Calculated properties

(101) face of alpha-cristobalite SiO₂ with 2.4 O-bound trimethylsilyl groups and 2.4 OH groups per square nanometre, C atom (in a molecule with no bond to the surface; bonded to H, O and 2 C) of intact adsorbed iPrOH, surface concentration Γ = 0.61 nm⁻²
functional: HSE06 ΔSCF on r2SCAN+rVV10 geometries
remark: not checked against measurements; one of several forms of this termination
core-level C 1s binding-energy shift (relative to C bonded to H, O and 2 C in gaseous iPrOH): -0.92 eV

H_fcc/Ru(0001) at θ_H = 1, C atom (in C9H24NO3Si, which has no bond to the surface; bonded to 2 H, O and C; 3.9 Å above the adsorbate-free surface's top heavy atom) of reacted (3-aminopropyl)triethoxysilane (turned into C9H24NO3Si (with H from the slab, with no bond to the surface)), surface concentration Γ = 0.63 nm⁻²
functional: PBEsol ΔSCF on r2SCAN+rVV10 geometries
remark: not checked against measurements; other products may be lower; the hole is probably overscreened in this small cell
core-level C 1s binding-energy shift (relative to C bonded to 2 H, O and C in gaseous APTES, after adding the adsorbate-free surface's work function): -0.38 eV